First-principles data

Crystal, System, Method, Remark, min E_seg vs. interstitial solute in bulk Si (E_seg < 0: segregation favored) [eV]
interstitial As at the Σ5 (310)[001] symmetric tilt grain boundary in diamond-cubic Si, "q = 0, 1 solute atom per 0.94 nm²", DFT-PBEsol, not checked against measurements, -1.30